Computed values

crystal & symmetry & functional & formation energy referenced to the C2/m phases of Ni$_{3}$Sn$_{4}$ and Pd$_{3}$Sn$_{4}$ [meV/atom] \\
\hline
NiPd2Sn4 & P1 & MACE-MPA-0 (machine-learned potential) & 10.72 \\